Calculated properties

Calculations on intergranular diffusion of C in fcc Cu along the (321)[-111] symmetric tilt CSL boundary (Σ7) with RPBE (remark: the same calculation in r2SCAN missed its lab check) yield an activation energy for migration of interstitial C along [-111] of 0.63 eV and an activation energy for migration of interstitial C along [1-45] of 0.63 eV.